Simulation summary

r2SCAN run on amorphous InGaZnO4 cooled from the melt at 270 K/ps, Zn atom (bonded to 4 O; 2.78 Å from the defect) at interstitial H (charge +1; as a hydroxyl; nearest metals Ga at 2.3 Å, Zn at 2.5 Å, Zn at 2.6 Å, Ga at 2.6 Å and Zn at 2.8 Å) (remark: not checked against measurements; a learned potential made the glass; includes a lasting rearrangement of the glass; without the cell's charged background, about 0.2 eV higher per unit of positive charge; with the core hole its sign may differ) finished: initial-state Zn 1s binding-energy shift (relative to its element's mean in the defect-free film) = -0.54 eV, initial-state Zn 1s binding-energy shift (relative to the same atom without the defect) = 0.18 eV